Computed values

CaAl2Si2 (P-3m1, trigonal); DFT (LDA); density of states N(E) averaged over approximately EF ± 0.2 eV: 0.144 states/eV per atom
NbSiC2(11-20) slab (R3m, rhombohedral), 4.8 Å film; DFT (PBE); density of states N(E) averaged over approximately EF ± 0.2 eV: 0.271 states/eV per atom
Si5C (I-4m2, tetragonal); DFT (r2SCAN); density of states N(E) averaged over approximately EF ± 0.2 eV: 0.039 states/eV per atom
PtCuAl4(100) slab (I422, tetragonal), 9.2 Å film; DFT (PBE); density of states N(E) averaged over approximately EF ± 0.2 eV: 0.318 states/eV per atom
Fe3Pt, (111)-oriented film, about 11 Å thick; DFT (LDA); density of states N(E) averaged over approximately EF ± 0.2 eV: 1.448 states/eV per atom; spin polarization around the Fermi energy: -20.31 %; largest single-site spin moment (m_max): 2.646 Bohr magnetons
MoVS4 (Pmma, orthorhombic), two-dimensional structure, 2 layers; optB88-vdW; density of states N(E) averaged over approximately EF ± 0.2 eV: 0.558 states/eV per atom
NiPt(11-20) slab (P-6m2, hexagonal), 6.8 Å film; DFT (PBE); density of states N(E) averaged over approximately EF ± 0.2 eV: 1.509 states/eV per atom; spin polarization around the Fermi energy: -55.40 %; largest single-site spin moment (m_max): 0.860 Bohr magnetons
C54-TiSi2(001) slab, 6.4 Å film; DFT (PBEsol); density of states N(E) averaged over approximately EF ± 0.2 eV: 0.878 states/eV per atom
NiZnAs2Te2 (Pmn21), (100) surface, 8.7 Å film; DFT (PBEsol); density of states N(E) averaged over approximately EF ± 0.2 eV: 0.254 states/eV per atom
Sn2GeSi (Cm), (010) surface, 11.0 Å film; DFT (PBEsol) (remark: doubtful); density of states N(E) averaged over approximately EF ± 0.2 eV: 0.359 states/eV per atom
hexagonal close-packed Al(11-20) slab, 5.7 Å film; DFT (PBEsol); density of states N(E) averaged over approximately EF ± 0.2 eV: 0.482 states/eV per atom
RuNiAl2(110) slab (P4/mmm, tetragonal), 6.3 Å film; DFT (PBE); density of states N(E) averaged over approximately EF ± 0.2 eV: 0.480 states/eV per atom
MoGeSi(110) slab (I4mm, tetragonal), 4.6 Å film; DFT (LDA); density of states N(E) averaged over approximately EF ± 0.2 eV: 0.727 states/eV per atom
Pd (Fm-3m); DFT (LDA); density of states N(E) averaged over approximately EF ± 0.2 eV: 2.128 states/eV per atom; ⟨vF⟩: 3.010 10⁵ m/s
TiTe2(001) slab (Fd-3m, cubic), 8.1 Å film; DFT (PBEsol) (remark: doubtful); density of states N(E) averaged over approximately EF ± 0.2 eV: 0.337 states/eV per atom
TaRu2Al (P4/mmm, tetragonal); DFT (PBE); density of states N(E) averaged over approximately EF ± 0.2 eV: 0.240 states/eV per atom; ⟨vF⟩: 4.531 10⁵ m/s; polycrystalline shear modulus in the Voigt-Reuss-Hill approximation: 120.5 GPa; Hill-averaged Young's modulus: 307.7 GPa; elastic stiffness coefficient c11: 397.5 GPa; elastic stiffness coefficient c12: 149.6 GPa